First-principles data

formula & system & theory & result \\
\hline
m-HfO$_{2}$ & (C$_{O}$–C$_{O}$) defect complex, charge 0, on the O site with 4 Hf at 2.14 to 2.25 Å and the O site with 3 Hf at 2.04 to 2.14 Å, atom: Hf with 5 O at 2.02 to 2.42 Å and 2 C at 2.14 to 2.18 Å, 2.1 Å from the defect & DFT (r2SCAN) & ground-state Bader charge of Hf 2.42 e; defect-induced change in the Bader charge on hafnium -0.23 e \\
bare TiN(100) & Hf atom (bonded to 4 I, and to N of the surface) of intact adsorbed HfI4, coverage 0.86 per nm² & r²SCAN on r²SCAN+rVV10 geometries & ground-state Bader charge of Hf 1.86 e; Bader charge on core-ionised Hf, counting the hole's positive charge 1.44 e; adsorbate Bader electron gain in the core-hole state (overstates charge transfer) 1.20 \\